[HSE06] zinc chromite (space group Fd-3m): computed band-gap energy = 4.60 eV
[HSE06] LuYCl6 (space group Cc): computed band-gap energy = 6.10 eV
[HSE06] SrLu2HfO6 (space group P21): computed band-gap energy = 5.45 eV
[r2SCAN] BaCr2P2 (space group I4/mmm): computed band-gap energy = 0.00 eV
[PBE+U] CrAsO4 (space group P21/c): computed band-gap energy = 1.68 eV
[HSE06] MgTa2S4 (space group Pmma): computed band-gap energy = 0.59 eV
[DD-r²SCANH with spin-orbit coupling] Cs2LiGaP2 (space group Ibam): computed band-gap energy = 2.36 eV
[DD-r²SCANH with spin-orbit coupling] K3PdP2I (space group P21/m): computed band-gap energy = 2.35 eV